Calculated properties

crystal, symmetry, case, theory, remark, ω_max(Γ) [cm^-1]
ordered Ge0.5Si0.5O2, "Cmmm, no. 65", +2% axial strain in the [100] direction, DFT-PBE, without LO-TO splitting, 832